| Compound | Space group | Case | Functional | Remark | Result |
|---|---|---|---|---|---|
| BiSeCl | Pnma | - | LDA | - | mass density 6.838 g/cc; nearest-neighbor distance averaged over all atoms 2.806 Å; unit-cell edge length a 7.207 Å; unit cell dimension b 3.981 Å; ⟨d⟩ from the Cl site to its 2 NNs 2.910 Å |
| Mo₂S₃Te | P3m1 | (0001)-plane biaxial strain: -4.5% | PET-OMat-S+D3(BJ) (machine-learned potential) | - | cell volume per atom 17.6 Å3/atom |
| ZrSSe | - | two-dimensional structure | HSE06 | doubtful | E_vac − E_CBM 4.89 eV |
| TiV2NbO8 | Pmmm | - | PBE | - | electronic density of states near the Fermi level (within about 0.4 eV) 0.458 states/eV per atom; spin polarization around the Fermi energy 82.28 %; maximum site-projected spin moment 1.221 μ_B |